First-principles data

[r2SCAN+SOC] HfTaAg [P4/nmm]: formation energy = -0.04 eV per atom
[DFT (PBEsol)] SrTiAs2O8 [C2/c]: formation energy = -2.09 eV per atom
[PET-OMat-S (machine-learned potential)] PuBr3, 2D form: formation energy = -1.76 eV per atom
[DFT (PBEsol)] GeSn8C [R3m]: formation energy = 0.38 eV per atom
[MACE-MPA-0 (machine-learned potential)] KN3 [R-3m]: formation energy = -0.23 eV per atom [measured: KN3 (I4/mcm): formation enthalpy = -1.4 kJ/mol (298 K)]
[vdW-DF-cx] FeB2 [Pmmn] (remark: doubtful: it includes the strain energy of another functional's geometry): formation energy = -0.32 eV per atom
[rev-vdW-DF2] SrCuPb [P6_3/mmc] (remark: doubtful: it includes the strain energy of another functional's geometry): formation energy = -0.27 eV per atom
[MACE-MPA-0 (machine-learned potential)] C14H4O12 [P-1] (remark: doubtful: it includes the strain energy of another functional's geometry): formation energy = -0.30 eV per atom
[vdW-DF-cx] LaTa2Ge2 [I4/mmm] (remark: doubtful: it includes the strain energy of another functional's geometry): formation energy = -0.56 eV per atom
[optB88-vdW] Re5In [Cmmm]: formation energy = 0.40 eV per atom
[BEEF-vdW] UNiP2 [P4/nmm] (remark: doubtful): formation energy = -0.83 eV per atom
[hybrid DFT (HSE06)] Cs2MgH4 [I4/mmm]: formation energy = -0.26 eV per atom